First-principles data

crystal	symmetry	case	theory	remark	result
KTlPb2Br6	R3	Bi dopant on a Pb site (Bi(Pb)) (site 1 of 2), 1 of 6 replaced	TASK	-	computed width of the largest electronic gap close to EF 2.580 eV; computed energy of the lowest unoccupied state relative to the highest occupied state 0.000 eV
ZrTiSiGe	Pm	(010) surface, 12.9 Å film	HSE06	doubtful: it includes the strain energy of another functional's geometry	E_surf 1.73 J/m2